First-principles data

H-passivated Si(110), reaction SiH4(g) + H* → SiH3* + H2(g) (exchange with a surface group; the molecule's Si atom gives one of its own H atoms to the leaving group, and takes the surface's) at a surface Si atom, periodic surface cell, 1.25 nm² by RPBE//r²SCAN+rVV10 (remark: not checked against measurements) => activation barrier (from the adsorbed state) 2.26 eV, transition-state energy (relative to the separated reactants) 2.34 eV, reverse barrier (from the adsorbed products) 2.15 eV, overall barrier (largest rise from any state to a later one, desorption included) 2.34 eV
α-cristobalite SiO₂ cut along the (101) plane and hydroxylated to 4.9 Q³ Si–OH groups per nm², etch step (*O)3SiF + HF(g) + iPrOH(g) → (*O)2SiF2 + *OH + CH3(CH(CH3)(OH))(g) (HF breaking the Si-O back bond, with iPrOH as the proton's relay), supercell cross-section 1.63 nm² by RPBE//r²SCAN+rVV10 (remark: r2SCAN+rVV10 missed its lab check on barriers; a higher saddle may lie on the way; a lower path may exist) => activation barrier (from the adsorbed state) 1.86 eV, transition-state energy (relative to the separated reactants) 1.41 eV, reverse barrier (from the adsorbed products) 0.97 eV